{"compound": "reaction Si(CH3)(N(C(CH3)(NCH3))(CH3))* → SiN(C(CH3)(NCH3))(CH3)* + CH3* on Co(0001)", "method": "harmonic transition-state theory on r2SCAN+rVV10//rev-vdW-DF2", "remark": "the same calculation in rev-vdW-DF2 missed its lab check on barriers", "log10 of the forward rate coefficient in s⁻¹ at 200 °C": 0.1, "log10 of the forward rate coefficient in s⁻¹ at 300 °C": 2.4, "log10 of the forward rate coefficient in s⁻¹ at 400 °C": 4.0, "lg(k_rev/s⁻¹) at 300 °C, site-normalised, unit coverages": 3.8}